Calculated properties

1. the reaction 2 Co(CH2CHCH2)(CO)3(g) + SiHCl3(g) → Co2Si(s) + C2H4(g) + 2 C2H2(g) + 6 CO(g) + 3 HCl(g): ωB97M(2) with measured sublimation enthalpies and rev-vdW-DF2's formation energy of the solid (remark: the same calculation in ωB97M-V missed its lab check) ΔH_298K for the reaction 12.56 eV
2. bare TiN(100), C atom (bonded to 3 H and C) of intact adsorbed BuSH, coverage 0.86 per nm²: RPBE ΔSCF on r2SCAN+rVV10 geometries (remark: its lab check passed, but had no case like this; the hole is probably overscreened in this small cell) C 1s core-electron binding energy (CEBE) from E_F on a scale anchored to one measured line 286.16 eV
3. excess Ga atom dissolved in OSG (SiCOH) with 1 methyl : 3 Si, charge state +1, ground-state site in each structural model, averaged over models: r2SCAN meta-GGA (remark: the glass is a bond-switching model) Bader charge of Ga 0.85 e, net spin moment 0 Bohr magnetons
4. amorphous-phase InGaZnO4, Zn atom (bonded to 4 O; 3.76 Å from the defect) at an O vacancy holding two H (charge +2; as one H on metal and a hydroxyl; the missing O was bonded to 3 In and 1 Ga; nearest metals In at 2.1 Å, In at 2.2 Å, Ga at 2.3 Å, In at 2.4 Å and Ga at 3.4 Å): r2SCAN meta-GGA (remark: such values missed their lab check; a learned potential made the glass) ⁶⁷Zn C_Q 22.8 MHz, asymmetry parameter η of the electric field gradient tensor 0.57
5. H-capped germanium (100)-(2×1) surface, one H on each atom of the dimers, reaction Ge-H* + Ge2H6 → Ge-GeH3* + GeH4, supercell area 1.28 nm², p_gas = 10 Pa: transition-state theory on ωB97M-V//r2SCAN+rVV10 (remark: r2SCAN+rVV10 missed its lab check on sticking probabilities; a lower path may exist; with estimated vibrations) lg(k/s⁻¹) for the reaction starting from the adsorbed state, 250 °C -13.7
6. amorphous Al2O3 with 7.2 OH per nm², reaction O-H* + Hf(NMe2)4 → O-Hf(NMe2)3* + HNMe2 (Hf(NMe2)4 = tetrakis(dimethylamido)hafnium) at a full inhibitor layer of acetic acid (bound by AcOH + OH* → C2H3O2* + H2O; 5.4 per nm²), 1.11 nm² cell: rev-vdW-DF2//r2SCAN+rVV10 (remark: not checked against measurements; a surface atom is drawn up, over an unknown barrier; one patch of a glass that a learned potential made; the reference layer relaxed to a lower form; the slab has a lower form) energy change of reaction from isolated reactants to adsorbed products 0.78 eV, energy of the separated products relative to the separated reactants 0.89 eV
7. LaSi2 (I4_1/amd), La_{i} defect, most stable open-site configuration found, dumbbells excluded: r2SCAN + dilute-defect thermodynamics (remark: not checked against measurements) effective formation energy at 300 °C in the stoichiometric crystal 7.99 eV, apparent activation energy of defect formation at 300 °C for a 0.2 at.% La excess 6.48 eV, apparent activation energy of defect formation at 300 °C for a 0.2 at.% Si excess 8.75 eV
8. CHNH* → CNH* + H* on Mo(110): optB88-vdW//rev-vdW-DF2 (remark: not checked against measurements) energy change of the surface reaction, each species adsorbed on its own -0.03 eV
9. the gas-phase oxidative addition CuCl + CH3OH → CuH(CH3O)Cl: ωB97X-D3(BJ) Hirshfeld partial charge on the Cu atom of the first reactant 0.42 e, bond distance d(O–H) (reactant 2, reacting bond) 0.96 angstrom, Mayer's bond order for the reacting oxygen-hydrogen bond in the second-listed reactant 0.98, Hirshfeld charge on O in the second reactant -0.26 e
10. gaseous TeI3, name: tellurium triiodide: ωB97X-D3(BJ) shortest central atom–ligand distance d(Te–I) 2.629 angstrom, maximum centre-to-ligand Te–I distance 2.761 angstrom, minimum I-Te-I angle 95 deg, largest ∠I–Te–I 143 deg
11. hydrogen interstitial defect in amorphous In-Sn-Zn oxide of metal composition In:Sn:Zn = 3:1:2, q = -1, H–Zn = 1.58 Å, H–In = 1.96 Å, nearest O at 2.49 Å from H: r2SCAN meta-GGA (remark: a learned potential made the glass; this method's wavenumbers just missed their lab check) highest harmonic wavenumber of H 1712 1/cm, Bader charge of H -0.41 e
12. amorphous In-Ga-Zn-O (In:Ga:Zn = 3:1:1), In atom (with a share of the trapped electrons; neighbours O at 2.01, 2.15, 2.17 and 2.36 Å; nearest metal Ga at 2.63 Å; 1.63 Å from the defect) at an O vacancy holding one H (charge -1; as H on metal; the missing O was bonded to 2 In and 2 Zn; nearest metals Ga at 1.6 Å, In at 1.6 Å, Zn at 2.1 Å, Ga at 3.2 Å and Zn at 3.4 Å): r2SCAN meta-GGA (remark: such values missed their lab check, which had only other elements; a learned potential made the glass; it may ionize in a larger cell; metals trap two of the electrons, and in HSE06 such forms are almost never as stable as charge +1) nuclear quadrupole interaction constant C_Q(¹¹⁵In) 201 MHz, asymmetry parameter η of the electric field gradient tensor 0.56
13. amorphous In-Ga mixed oxide with a molar In-to-Ga ratio of 1:1, mean spectrum of 8 random O atoms, quenched, defect-free, sample ID 3, 1 eV broadening applied, energy calibrant: measured ZnO peak: LAK with a full core hole on r2SCAN geometries (remark: not checked against measurements; a learned potential made the glass) O K-edge XANES peak height (absolute cross section, peak 1 of 3) 0.99 Mb, σ_peak (O K-edge, 2nd of 3 peaks) 0.79 Mb, O K-edge XANES intensity at the top of peak 3 of 3 (as a cross section) 0.67 Mb
14. single chromium atom on free-standing graphene with a divacancy whose 4 rim atoms alternate N, O, N, ...: HSE06+rVV10 on r2SCAN+rVV10 geometries (remark: the same calculation in r2SCAN+rVV10 missed its lab check) E_bind at the most favourable binding site, free-atom reference, positive when bound 3.70 eV, ΔE_min (ref. adatom on pristine sheet) -3.44 eV
15. Ni(CH2CHCH2)2* → Ni(CH2CHCH2)(CH2CHCH)* + H* on Ni(111): rev-vdW-DF2 (remark: this method missed its lab check; it probably has a faster way to split) activation energy from the adsorbed reactant 0.53 eV, E_TS − E(gas-phase reactant) -1.54 eV
16. short-circuited Pt(001)/PbTiO3(001)/Pt(001) capacitor with a tetragonal P4mm film, 17 cation-containing layers, PbO facing the electrodes, film at -1% equibiaxial strain, face-centred cubic Pt strained into registry with it, atomically abrupt, monodomain: r2SCAN+rVV10 (remark: not checked against measurements) internal electric field along the film normal (positive along the polarization) -1.2 MV/cm